Computed values

[Ru(C4H13N3)(H2O)3]³⁺ in aqueous solution, octahedral, doublet, ligand bound by 3 amine N; ligand, in any protonation state: diethylenetriamine; ωB97M-V/SMD//B3LYP-D4 with no outer waters; lowest Wiberg bond order from Ru to the ligand's amine N 0.50; highest Wiberg bond order from Ru to the ligand's amine N 0.51; Wiberg bond order from Ru to water 0.30